DFT results

Q: What does PET-OMat-S (machine-learned potential) give for TaCr$_2$Ga in No. 123?
A: The shear modulus (Hill average) is 84.02 GPa, the Young's modulus (Hill average) is 211.0 GPa, the elastic constant C11 is 231.3 GPa, the elastic constant C12 is 68.17 GPa, the elastic constant C13 is 115.2 GPa and the elastic constant C33 is 246.0 GPa.

Task: estimate the HSE result for LaAlP$_2$O$_6$ in No. 166 (under an applied pressure of 10 GPa).
Answer: mean electron mass 0.57 m_e

Task: estimate the PET-OMat-S (machine-learned potential) result for Hf$_3$Te$_2$Se in No. 155.
Answer: bulk modulus 117 GPa

Task: estimate the HSE06+D3(BJ) result for C$_{16}$H$_{11}$ClO in No. 1 (uniaxial [010] strain of +2.25%, laterally clamped).
Answer: computed band gap 3.10 eV